At the rev-vdW-DF2 level, the (110) facet of RhAl, Al/Rh-terminated, with adsorbed CO (1.01 nm² cell) (remark: a forced packing, past saturation) shows a work function of the adsorbate-covered surface at 12.9 per nm² of 5.45 eV, an average net Bader charge on each adsorbate at 12.9 nm^-2 of -0.26 e, a work function of the adsorbate-covered surface at 13.8 per nm² of 5.52 eV, an average net Bader charge on each adsorbate at 13.8 nm^-2 of -0.27 e, a work function of the adsorbate-covered surface at 15.8 per nm² of 5.57 eV and an average net Bader charge on each adsorbate at 15.8 nm^-2 of -0.29 e.

At the harmonic transition-state theory on rev-vdW-DF2 level, the reaction Ni(EtCp)2* → Ni(cyclo[C(CHCH3)CHCHCHCH])(EtCp)* + H* on Ni/Si-terminated NiSi(111) (remark: this method missed its lab check on barriers) shows a log10 k_f(200 °C) in s⁻¹ of 4.9, a log10 k_f(300 °C) in s⁻¹ of 6.5, a log10 k_f(400 °C) in s⁻¹ of 7.6, a log10(k_rev/s⁻¹) at 300 °C, per site at unit coverages of -7.2 and a log₁₀ of the surface reaction probability per collision from the gas phase at 300 °C of 0.0.

At the r²SCAN-D4//ωB97X-D3(BJ) level, the gas-phase dissociation Zr(OEt)2 → Zr(OEt) + OEt (remark: not checked against measurements; a ground state's spin is unsure; a structure keeps a stray imaginary mode) shows a D_0 of 4.85 eV.

At the ωB97M-V//ωB97X-D3(BJ) level, the gas-phase dissociation CF3CH=CF2⁻ → CF3CCF2⁻ + H (parent molecule: 1,1,3,3,3-pentafluoropropene) (remark: not checked against measurements) shows a D(0 K) of 2.06 eV.